Computed values

Crystal, Space group, Functional, Result
Sr4Ca2V5MoO18, No. 123, DFT-r2SCAN, ρ_calc 5.20 g/cm³; ΔE vs. competing phases 24 meV per atom; cohesive energy 6.01 eV atom⁻¹; total DOS at the Fermi energy 0.25 per eV per atom
intermetallic Ni2Ga3, No. 164, DFT-r2SCAN, ρ_calc 7.98 g/cm³; ΔE vs. competing phases -41 meV per atom; cohesive energy 3.99 eV atom⁻¹; total DOS at the Fermi energy 0.26 per eV per atom
(010) columbite-type nickel(II) metavanadate surface, -, r2SCAN+U, valence band maximum below the vacuum level 8.04 eV
CaCd2Sb2, P-3m1, r2SCAN+rVV10, G 23 GPa; modulus of elasticity 60 GPa